formula; symmetry; functional; reflectance (450 nm) [%]; reflectance (550 nm) [%]; reflectance (633 nm) [%]; reflectance (650 nm) [%]
Ni5Zn2Sb; I4/mmm; r2SCAN meta-GGA; 43; 57; 62; 63